First-principles data

With rev-vdW-DF2, we obtain for atomic H adsorbed on Ru(0001) precovered with 11.8 F per nm² (1.02 nm² cell) a shortest H-Ru distance (adsorbate H, surface Ru) of 1.86 angstrom.